Computed values

LiTaNb2O8 in Cm by SevenNet-0 (machine-learned potential) → atomic volume 14 A^3/atom
TaNb3Pt in Cm by DFT (r2SCAN) → D_calc 12.51 g cm⁻³, mean NN distance 2.803 angstrom, lattice parameter a 10.11 angstrom, unit-cell edge length b 3.397 angstrom, length of lattice vector c 7.125 angstrom, lattice angle β of the conventional cell 134.7 deg
lithium aluminum diselenide in P-3m1 by r²SCAN+D3(BJ) → harmonic average of the effective mass of holes over crystal directions 0.493 mₑ
MnFeF6 in R-3 by DFT (r2SCAN) (remark: not the ground state) → D_calc 3.590 g cm⁻³, mean NN distance 1.919 angstrom, lattice parameter a 5.189 angstrom, length of lattice vector c 13.38 angstrom, mean distance between the iron site and the 6 closest atoms 1.916 angstrom